Computed values

| crystal | symmetry | case | method | remark | result | experiment |
|---|---|---|---|---|---|---|
| cubic FrKScAgCl₆ | No. 216 | - | HSE06 | - | calculated smallest direct gap 5.053 eV; median energy of the optical transitions 10.62 eV | - |
| triclinic MoSeTe | No. 1 | - | SevenNet-0 (machine-learned potential) | doubtful: it includes the strain energy of another functional's geometry | formation energy -0.49 eV per atom | - |
| tetragonal V₂Ru₄ZnSi | No. 129 | +3% biaxial strain parallel to (100) | SG4 | - | calculated band gap 0.00 eV | - |
| monoclinic Ca₅B₃O₉F | No. 8 | - | mBJ | - | calculated smallest direct gap 6.854 eV | - |
| orthorhombic Mg₃MnO₄ | No. 47 | -1.6% biaxial strain parallel to (010) | LDA | - | volume 9.1 Å³ per atom | - |
| rhombohedral SbNiF₆ | No. 148 | - | WC | doubtful: it relaxed to a cell whose proportions differ from the given one's by over 8% | net magnetic moment 0.15 μB per atom | - |
| monoclinic Co₆Cu₃AlIn₂ | No. 12 | - | r2SCAN | - | density of states within about 0.4 eV of the Fermi level 0.566 states/eV per atom; spin polarisation near the Fermi level -44.66 %; largest spin moment on one atom 1.713 μB | - |
| tetragonal SrAgTeI | No. 129 | - | TPSS | - | volume 32.1 Å³ per atom | - |
| monoclinic IrNTe | No. 14 | - | HSE06 | - | calculated smallest direct gap 1.955 eV | - |
| hexagonal SrHSeBr | No. 186 | - | r2SCAN | - | elastic constant C13 17.22 GPa; elastic constant C33 20.06 GPa; elastic constant C44 12.52 GPa; Poisson's ratio (Hill average) 0.401 | - |
| tetragonal silicon ditelluride (SiTe₂) | No. 140 | under 4.5 GPa | PBEsol | - | density of states within about 0.2 eV of the Fermi level 0.548 states/eV per atom | - |
| PbMg2Cl6 | P-31m | - | HSE12s | - | onset of strong absorption (10 per μm) 5.333 eV; reflectance at 589 nm 9.283 %; refractive index at 589 nm 1.876; extinction coefficient at 589 nm 0.000; refractive index at 193 nm 2.500; extinction coefficient at 193 nm 0.850 | - |
| pyrochlore bismuth tin oxide | - | +2% [110] uniaxial strain, lateral dimensions fixed | PBEsol | - | onset of strong absorption (10 per μm) 3.383 eV; reflectance at 589 nm 20.91 %; refractive index at 589 nm 2.685; extinction coefficient at 589 nm 0.000; refractive index at 193 nm 1.561; extinction coefficient at 193 nm 1.773 | - |
| Na2LaYS4 | I-4m2 | - | MVS | doubtful | hole mass (harmonic mean over directions) 1.316 m_e | - |
| tetragonal Pb₂AlTaO₆ | No. 123 | - | r2SCAN+SOC | - | calculated band gap 1.82 eV | - |
| hexagonal Ni₃Pt | No. 194 | at the lattice parameters of Ni₃Fe | LDA | - | net magnetic moment 0.48 μB per atom | unstrained Ni0.75Pt0.25 (alloy): saturation moment per atom = 0.44 μB |